Calculations on a surface Ni atom (bonded to H and 4 Si, and to Si of the adsorbate; 0.1 Å above the adsorbate-free surface's top heavy atom) beside reacted SiH4 (split into SiH3 (on Ni and Si) and H (on Si)) on bare NiSi(010), in the setting Pnma, whose b is the shortest axis (coverage 0.89 per nm²) with r²SCAN on r²SCAN+rVV10 geometries (remark: the thin slab distorts; the surface is metastable, as it has a lower form; other products may be lower) yield a Ni Bader charge (ground state) of -0.40 e and a Bader charge on Ni in the core-hole state, including the charge of the hole of -0.01 e.